First-principles data

Calculations on ordered AlP0.5Sb0.5 (R3m) with PBE0@PBE yield a theoretical band gap of 1.6 eV.
With PBEsol+U, we obtain for Cd3ZnTe2S2 (Cmm2) a theoretical band gap of 0.5 eV.